First-principles data

F occupying the oxygen site in underdense a-InGaZnO4 (ρ = 4.75 g cm⁻³), O site originally coordinated by Zn (2.06 Å) and two In (2.07 and 2.09 Å) / DD-PBE0 (remark: a learned potential made the glass; not checked against measurements; one site in one model) / Fermi level, counted upwards from the conduction band minimum, at which the ion takes two electrons and parts into a neutral O vacancy and a distant ion (charge +1): -0.92 eV
substitutional F on the O site in amorphous In-Zn-O (In:Zn = 1:5), at the oxygen site with four zinc nearest neighbours at 1.95, 1.96, 1.96 and 2.01 Å prior to defect formation / r2SCAN (remark: a learned potential made the glass; not checked against measurements; one site in one model) / Fermi level, counted upwards from the conduction band minimum, at which the ion takes two electrons and parts into a neutral O vacancy and a distant ion (charge +1): 0.79 eV